Calculated properties

1. HfTaNb2C4 (hafnium tantalum niobium carbide) (#65): PBEsol frequency of the lowest Γ-point optical mode (negative values denote imaginary frequencies) 99.13 cm⁻¹, dimensionless electron–phonon coupling λel-ph 0.660, electron mean free path (EMFP) at 300 K 5.011 nm
2. Ir5Ni (P4/mmm): SevenNet-0 (machine-learned potential) frequency of the lowest Γ-point optical mode (negative values denote imaginary frequencies) 45.19 cm⁻¹
3. Mn3FeRh2 (P4/mmm): SevenNet-0 (machine-learned potential) frequency of the lowest Γ-point optical mode (negative values denote imaginary frequencies) 109.9 cm⁻¹
4. ZnIn2S2Se2 (#5): SevenNet-0 (machine-learned potential) frequency of the lowest Γ-point optical mode (negative values denote imaginary frequencies) 66.20 cm⁻¹
5. Ag2HgPbTe4 (silver mercury lead telluride) (#121): PET-OMat-S (machine-learned potential) frequency of the lowest Γ-point optical mode (negative values denote imaginary frequencies) 26.41 cm⁻¹
6. BaZrN2 (barium zirconium nitride) (#129): r2SCAN frequency of the lowest Γ-point optical mode (negative values denote imaginary frequencies) 77.96 cm⁻¹, average high-frequency dielectric constant 6.764, long-wavelength refractive index n∞ averaged over polarisation directions 2.601
7. In3GaPSb3 (#6): SOGGA frequency of the lowest Γ-point optical mode (negative values denote imaginary frequencies) 19.50 cm⁻¹
8. NaCd2ScSe3S (#8): MACE-MPA-0+D3(BJ) (machine-learned potential) frequency of the lowest Γ-point optical mode (negative values denote imaginary frequencies) 38.87 cm⁻¹
9. intermetallic ZrZnAl2 (#123): PET-OMAD-S (machine-learned potential) frequency of the lowest Γ-point optical mode (negative values denote imaginary frequencies) 134.0 cm⁻¹
10. Ba3GeO5 (P-43m): rigid-ion Morse (force field) frequency of the lowest Γ-point optical mode (negative values denote imaginary frequencies) 45.66 cm⁻¹
11. Ga2BP3 (#156), biaxially strained by -0.75% in the (0001) plane: PBEsol frequency of the lowest Γ-point optical mode (negative values denote imaginary frequencies) 74.35 cm⁻¹, lattice thermal conductivity at 300 K, averaged over x, y and z 34.12 W/m-K, 300 K lattice thermal conductivity (LTC) transverse to the c axis 33.90 W/m-K, phonon thermal conductivity along the c-axis at 300 K 34.55 W/m-K, average κL at 300 K (isotopically pure) 35.97 W/m-K
12. davemaoite (calcium metasilicate) (#221), biaxially strained by +4.5% in the (110) plane: PBEsol frequency of the lowest Γ-point optical mode (negative values denote imaginary frequencies) 122.1 cm⁻¹, average high-frequency dielectric constant 3.933, long-wavelength refractive index n∞ averaged over polarisation directions 1.983 [experiment: unstrained CaSiO3 (amorphous): refractive index 1.628 (at 589 nm)]
13. ScCuSe2 (scandium copper selenide) (#166): PET-OMat-S (machine-learned potential) frequency of the lowest Γ-point optical mode (negative values denote imaginary frequencies) 75.68 cm⁻¹
14. intermetallic ScZrRuPt (#216), biaxially strained by +2% in the (001) plane: LDA frequency of the lowest Γ-point optical mode (negative values denote imaginary frequencies) 115.3 cm⁻¹
15. MnAgF6 (R-3), on the lattice of ReAgF6: MACE-MPA-0 (machine-learned potential) frequency of the lowest Γ-point optical mode (negative values denote imaginary frequencies) 49.09 cm⁻¹
16. GaBP2 (#156), +1% [1-100] uniaxial strain: PBEsol frequency of the lowest Γ-point optical mode (negative values denote imaginary frequencies) 113.8 cm⁻¹, lattice thermal conductivity at 300 K, averaged over x, y and z 52.00 W/m-K, 300 K lattice thermal conductivity (LTC) transverse to the c axis 54.70 W/m-K, phonon thermal conductivity along the c-axis at 300 K 46.60 W/m-K, average κL at 300 K (isotopically pure) 55.42 W/m-K
17. Cd2Pb3S3Se2 (#44), using the Cd2Hg3S3Se2 cell parameters: PBEsol frequency of the lowest Γ-point optical mode (negative values denote imaginary frequencies) -79.34 cm⁻¹
18. Ge3Si3C2 (#25), under an applied pressure of 1.5 GPa: PBEsol frequency of the lowest Γ-point optical mode (negative values denote imaginary frequencies) 79.39 cm⁻¹
19. intermetallic AuPd4 (#139): HSE06 frequency of the lowest Γ-point optical mode (negative values denote imaginary frequencies) 89.32 cm⁻¹
20. CrMo2Os6Si3 (Immm), on the lattice of CrMo2Fe6Si3: PBEsol frequency of the lowest Γ-point optical mode (negative values denote imaginary frequencies) -26.93 cm⁻¹
21. intermetallic ScIrSn (#216): LDA frequency of the lowest Γ-point optical mode (negative values denote imaginary frequencies) 141.8 cm⁻¹
22. intermetallic LiVCoAl (#216), biaxially strained by +1.2% in the (001) plane: PET-OMat-S (machine-learned potential) frequency of the lowest Γ-point optical mode (negative values denote imaginary frequencies) 221.1 cm⁻¹
23. InGaSbAs (#26): r2SCAN (remark: metallic, and in good metals electrons carry most of the heat; the lattice part leaves out scattering by electrons, so may be too high) frequency of the lowest Γ-point optical mode (negative values denote imaginary frequencies) 35.09 cm⁻¹, lattice thermal conductivity at 300 K, averaged over x, y and z 12.78 W/m-K, average κL at 300 K (isotopically pure) 12.87 W/m-K
24. PbN3Cl (#11), uniaxially strained by +2.4% along [001], zero transverse strain: r2SCAN frequency of the lowest Γ-point optical mode (negative values denote imaginary frequencies) 20.61 cm⁻¹, average high-frequency dielectric constant 4.787, long-wavelength refractive index n∞ averaged over polarisation directions 2.188